Calculated properties

| Compound | System | Method | Remark | Result |
|---|---|---|---|---|
| lone silver adatom on suspended monolayer graphene with a subnanometre one-ring pore (six C atoms removed) whose 6 edge atoms are each capped by one hydrogen atom | where it lands, in a periodic sheet of 72 atoms | r²SCAN+rVV10 | - | Φ (atom side) 4.16 eV |
| monoclinic (P21/c) Hf0.5Zr0.5O2 with Gd on 12.5% of the cation sites, Si on 6.25% of the cation sites and compensating vacancies on 3.12% of the O sites | stress-free, one quasi-random Hf13Zr13Gd4Si2O62 cell | r²SCAN+rVV10 | - | effective coordination number of Si 4.3; mean bond length of silicon atoms 1.698 angstrom; effective coordination number of O 3.0; mean bond length of oxygen atoms 2.078 angstrom |
| Si0.5Ge0.5(100), with OH on each dimer's Si and H on its Ge, on alternate sides of the row, after replacing 3.3 OH per nm² by F | 1.23 nm² cell | r²SCAN+rVV10 | one random arrangement of the alloy; this method missed its lab check on level shifts | ΔE_vac vs. the unmodified surface (referenced to the potential deep in the slab) 1.02 eV |
| gas-phase ion-pair formation e⁻ + W(iPr)Cl5 → WCl5⁻ + iPr⁺ + e⁻ | - | ωB97M-V//ωB97X-D3(BJ) | not checked against measurements; far from the other functionals | E_th (thermochemical, 0 K) 4.35 eV |
| SiO2 (amorphous) | reaction Si-O + HF → Si-F + H-O of one molecule with one Si-O bond, at one 1.63 Å bond picked as typical, with the attacked Si bonded to 4 O, and the leaving O to 2 Si at an angle of 126° to the bond | r²SCAN on r²SCAN+rVV10 geometries | barely checked against measurements; a learned potential made the glass; probably about 0.2 eV too low, to judge by coupled cluster on molecules; the highest of 2 saddles | ΔE‡ (relative to the separated gas molecule and glass) 1.10 eV; barrier to reaction from the molecule's energetically most favourable state beside the bond 1.42 eV |
| gaseous Mo(PMe3) | name: (trimethylphosphine)molybdenum | ωB97M-V//ωB97X-D3(BJ) | - | Mo 5s contribution to the orbital occupied by the extra electron at the optimized anion geometry 79 %; Mo 4d contribution to the orbital occupied by the extra electron at the optimized anion geometry 8 %; excess-electron MO fraction outside the free atoms' occupied AO shells (optimized anion) 10 %; RMS radius of the excess-electron orbital in the relaxed anion 3.2 angstrom |
| interstitial O in amorphous InGaZnO4 (cooled at 3 K/ps) | at a site where it rests at charge 0 as a peroxide ion, with O bonded to Ga at 1.89 Å, In at 2.19 Å, and O bonded to Zn at 1.96 Å, In at 2.25 Å, Ga at 2.33 Å, Fermi level at the conduction band minimum, against ½O2 | DD-PBE0 | a learned potential made the glass; not checked against measurements, and a related check on crystals missed; a single hole may be bound too weakly; one site in one model | ΔE_f (charge -1) -0.20 eV |
| amorphous Si3N4 surface with 4.3 NH2 nm⁻² and 4.3 NH nm⁻² | reaction [C6H4N3]* + MoCl5 → Cl* + [C6H4N3]MoCl4 at a full inhibitor layer of benzotriazole (bound by benzotriazole + NH2* → C6H4N3* + NH3; 3.4 per nm²), 1.16 nm² cell, gas at 10 Pa | transition-state theory on r²SCAN+rVV10 | not checked against measurements; from a constrained structure, not a true saddle; its edge-sharing tetrahedra may be unusually reactive; one patch of a glass that a learned potential made; the slab has a lower form; with estimated vibrations | Arrhenius activation energy of the reaction from the adsorbed state at 400 °C 1.20 eV; lg(A/s⁻¹) for the forward reaction of the adsorbed reactant, T = 400 °C 10.7; log k (base 10, k in s⁻¹) for the surface reaction from the adsorbed state at 400 °C 1.7; log10 of the backward rate constant (s⁻¹) at 400 °C 6.9; log10 of the reactive sticking probability at 400 °C -10.5 |